ZrO2 [Pca21], Si on O's site, on the 4a site with 3 Zr + 1 O neighbours at a mean 2.23 Å | r²SCAN with HSE06 band edges | zero-phonon transition energy for hole capture by the q = +2 defect 3.16 eV | Franck–Condon relaxation energy on hole trapping by the +2 charge state 1.08 eV | average phonon energy ⟨ħω⟩ for hole trapping at a defect of charge +2 58 meV | lower bound on the Huang–Rhys factor S for hole capture in charge state +2 18.5 | ΔEb (classical, nonradiative hole capture, q = +2) 1.00 eV | photoluminescence linewidth at 300 K for recombination of a valence-band hole with the defect in charge state +2 0.66 eV